YMnNiGe<sub>2</sub> in No. 119
functional: PET-OMat-S (machine-learned potential)
shear modulus (Hill average): 46.43 GPa
Young's modulus (Hill average): 119.2 GPa
elastic constant C11: 142.6 GPa
elastic constant C12: 55.98 GPa
elastic constant C13: 69.78 GPa
elastic constant C33: 151.1 GPa

LaAlGa<sub>2</sub>O<sub>6</sub> in No. 148
functional: PBEsol
volume: 12.4 Å³/atom

InFeGaF6 in C2
functional: HISS
volume: 16.7 Å³/atom

MgZr<sub>3</sub>C in No. 221
functional: r2SCAN
density of states within about 0.2 eV of the Fermi level: 0.478 states/eV per atom

La<sub>2</sub>FeIr<sub>4</sub>Sn<sub>3</sub> in No. 115, with the lattice vectors of La<sub>2</sub>FeIr<sub>4</sub>Ge<sub>3</sub>
functional: PBEsol
mean distance to the nearest neighbour: 2.611 Å
mean distance from the Sn site to its first shell of neighbours: 2.491 Å

MnCo<sub>3</sub> in No. 194, (0001) plane strained biaxially by +2%, remaining dimensions unchanged
functional: MEAM (force field)
energy relative to the unstrained cell: 11.41 meV/atom
mean in-plane stress, positive in tension: 7.776 GPa

Ba<sub>3</sub>Ga<sub>2</sub>O<sub>6</sub> in No. 167
functional: SevenNet-0+D3(BJ) (machine-learned potential)
volume: 18.3 Å³/atom

HfCr<sub>4</sub>Al<sub>3</sub> in No. 123, with the lattice vectors of TaCr<sub>4</sub>Al<sub>3</sub>
functional: r2SCAN
density of states within about 0.2 eV of the Fermi level: 0.419 states/eV per atom
spin polarisation near the Fermi level: -60.47 %
largest spin moment on one atom: 2.836 μB
orbital moment of the most magnetic element: -0.034 μB

Mo<sub>16</sub>AgAu in No. 12, [100] axis strained uniaxially by +0.8%
functional: PET-MAD-S 1.6 (machine-learned potential)
volume: 16.1 Å³/atom

Mn<sub>2</sub>Fe<sub>3</sub>Pt<sub>2</sub>Ni in No. 25
functional: r2SCAN
remark: not the ground state
lattice constant b: 5.564 Å
lattice constant c: 5.573 Å
density: 11.11 g/cm³
mean distance to the nearest neighbour: 2.614 Å
shortest distance from Fe to its first shell of neighbours: 2.596 Å
longest distance from Fe to its first shell of neighbours: 2.870 Å

Ga<sub>2</sub>AlP<sub>3</sub> in No. 8, at 3 gigapascals
functional: HSE06@PBE
calculated band gap: 2.20 eV

WMoIr2Co4 in Amm2
functional: PBEsol+DMFT
largest lasting moment of a d shell in the paramagnet: 0.319 μB
largest instantaneous moment of a d shell: 1.763 μB
mass enhancement of the quasiparticles: 1.465

Sc<sub>2</sub>S<sub>2</sub>Te in No. 71, (001) plane strained biaxially by +3%
functional: HSE06
calculated band gap: 1.85 eV

SiCP<sub>2</sub> in No. 1
functional: PBEsol
calculated band gap: 0.00 eV

AlB2-type chromium diboride, (0001) plane strained biaxially by +2%, remaining dimensions unchanged
functional: HSEsol
calculated band gap: 0.00 eV
expt.: unstrained CrB2 (P6/mmm): band gap = 0 eV (a metal, no gap)

Y<sub>4</sub>IrNi<sub>3</sub> in No. 139
functional: PBEsol
formation energy: -0.47 eV/atom

Hf<sub>5</sub>Au<sub>3</sub> in No. 123
functional: MACE-MPA-0 (machine-learned potential)
remark: without LO-TO splitting
highest zone-center phonon frequency: 153 cm-1

Fe<sub>5</sub>Ga in No. 65
functional: r2SCAN
volume: 12.1 Å³/atom

AuNiF<sub>6</sub> in No. 147
functional: PET-OMat-S (machine-learned potential)
shear modulus (Hill average): 14.36 GPa
Young's modulus (Hill average): 36.04 GPa
highest zone-centre vibration of the computed cell: 543.1 cm⁻¹
energy relative to the R-3 order: 43.03 meV/atom
Poisson's ratio (Hill average): 0.255
longitudinal speed of sound in a polycrystal: 2.842 km/s

K2Cu2STe in Amm2, on the lattice of Rb2Cu2STe
functional: HSE06
calculated band gap: 2.44 eV

TaWMo<sub>4</sub>CuIr in No. 25, (010) plane strained biaxially by +3%
functional: PBEsol
energy relative to the unstrained cell: 43.34 meV/atom
mean in-plane stress, positive in tension: 14.58 GPa

InSbSSe<sub>2</sub> in No. 156, [11-20] axis strained uniaxially by +1%
functional: PET-OMAD-S+D3(BJ) (machine-learned potential)
energy relative to the unstrained cell: 0.555 meV/atom
uniaxial stress, positive in tension: 0.742 GPa

WMo<sub>3</sub>S<sub>6</sub>Se<sub>2</sub> in No. 44
functional: SevenNet-0+D3(BJ) (machine-learned potential)
formation energy: -0.95 eV/atom

TiMnRhGe in No. 216
functional: PBEsol+DMFT
calculated band gap: 0.00 eV

BaRh<sub>2</sub>Sn in No. 166
functional: MACE-MPA-0 (machine-learned potential)
formation energy: -0.45 eV/atom

Li2SrGeSe4 in I-42m, at 0.5 GPa
functional: SCAN
hole mass (harmonic mean over directions): 0.636 m_e

Na<sub>2</sub>TiWN<sub>4</sub> in No. 82
functional: r2SCAN
bulk modulus: 75 GPa

ZnPbSn<sub>2</sub>O<sub>6</sub> in No. 146
functional: r2SCAN
volume: 12.6 Å³/atom

K<sub>2</sub>CuAuC<sub>4</sub> in No. 123
functional: r2SCAN
bulk modulus: 38 GPa

ordered Mg<sub>0.5</sub>Zn<sub>0.5</sub>Se in No. 160
functional: DD-RSH-CAM
calculated smallest direct gap: 3.602 eV

hemusite (Cu<sub>6</sub>SnMoS<sub>8</sub>)
functional: HSE06
lattice constant a: 10.88 Å
density: 4.399 g/cm³
mean distance to the nearest neighbour: 2.302 Å
shortest distance from S to its first shell of neighbours: 2.232 Å
longest distance from S to its first shell of neighbours: 2.420 Å
expt.: Cu6SnMoS8 (hemusite): density = 4.469 g/cm³ (calculated from X-ray cell)

Sr<sub>3</sub>Fe<sub>2</sub>O<sub>4</sub>Br<sub>2</sub> in No. 139
functional: r2SCAN
net magnetic moment: 0.70 μB/atom